rev-vdW-DF2 gives the reaction RuH(PF2)(PF3)2* → RuH(PF3)2* + PF2* on Ru(0001) (remark: the saddle has no imaginary mode on a rigid slab; an earlier saddle may be higher) a Ru-P distance in the transition state (breaking bond) of 3.74 Å, a net Bader charge on the adsorbate in the transition state of -0.31 e and a zero-point correction to the forward barrier of -0.04 eV.